PBE predicts that a nanosheet of In3Se2S has a formation energy of -0.52 eV per atom.
MACE-MPA-0 (machine-learned potential) gives hexagonal tantalum disilicide a formation energy of -0.49 eV per atom. Experiment gives it a formation enthalpy of -119.2 kJ/mol (hexagonal).
PBE predicts that Sr2ZrTiO6 [Fm-3m, cubic] has a formation energy of -3.21 eV per atom.
SevenNet-l3i5 (machine-learned potential) predicts that In5Ga3P3Sb5 [Pm, monoclinic] has a formation energy of -0.15 eV per atom.
PBEsol gives GeSnO4 [Cmmm] a formation energy of -1.54 eV per atom.
LDA predicts that ScSbSeTe2 [R3m] (remark: doubtful: it includes the strain energy of another functional's geometry) has a formation energy of -0.77 eV per atom.
r2SCAN+rVV10 gives FeMoSi2 [P21, monoclinic] (remark: doubtful: it includes the strain energy of another functional's geometry) a formation energy of -0.24 eV per atom.
PET-OMat-S (machine-learned potential) predicts that Zn3CdAs8 [C222, orthorhombic] has a formation energy of -0.06 eV per atom.
PBE+D3(BJ) predicts that HfSn2S2Se4 [Cm, monoclinic] has a formation energy of -0.72 eV per atom.
PBEsol predicts that In2Ga2As3N [Pm, monoclinic] has a formation energy of -0.14 eV per atom.
PBEsol gives Ga2AlAsSb2 [I-4m2, tetragonal] a formation energy of 0.02 eV per atom.
LDA predicts that boron nitride [P-6m2, hexagonal] has a formation energy of -1.54 eV per atom. As measured, BN (c-BN (cubic)) has a formation enthalpy of -266.8 kJ/mol, or -1.383 eV/atom (298 K, fluorine bomb calorimetry).
PBEsol predicts that delta-titanium(III) nitride has a formation energy of -1.91 eV per atom. Measurements on TiN (Fm-3m) find a formation enthalpy of -336 kJ/mol (NaCl type, 298 K).
LDA gives a nanosheet of ZrSnS4 [P2/m, monoclinic] (1 monolayer) (remark: doubtful: it includes the strain energy of another functional's geometry) a formation energy of -0.97 eV per atom.
MACE-MPA-0 (machine-learned potential) predicts that MgCdZn2O4 [Cm] has a formation energy of -1.74 eV per atom.
PBE+D3(BJ) gives VSn2SSe5 [Cm, monoclinic] a formation energy of -0.44 eV per atom.
PET-MAD-S 1.6 (machine-learned potential) gives GeBiSbSe4 [R3m, rhombohedral] (remark: doubtful: it includes the strain energy of another functional's geometry) a formation energy of -0.26 eV per atom.
LDA gives Cd3Br2Cl4 [P-1, triclinic] a formation energy of -1.42 eV per atom.
PBE predicts that delta′-niobium(III) nitride [P63/mmc, hexagonal] (remark: doubtful: it includes the strain energy of another functional's geometry) has a formation energy of -1.10 eV per atom. When NbN (phase not stated) is measured, the formation enthalpy is -236.4 kJ/mol (298.15 K).
LDA predicts that AlIn2GaTe2Se2 [C2, monoclinic] (remark: doubtful: it includes the strain energy of another functional's geometry) has a formation energy of -0.24 eV per atom.
r2SCAN+D3(BJ)-ATM predicts that TiSiN2O [P21, monoclinic] has a formation energy of -1.90 eV per atom.
SevenNet-l3i5 (machine-learned potential) gives rhombohedral lanthanum gallium oxide [R-3c, rhombohedral] a formation energy of -2.68 eV per atom.
revTPSS predicts that Cu6PtNi [P-6m2, hexagonal] (remark: doubtful: it includes the strain energy of another functional's geometry) has a formation energy of -0.03 eV per atom.
PBE+D3(BJ) predicts that AlGa3Te2Se2 [Cm] has a formation energy of -0.43 eV per atom.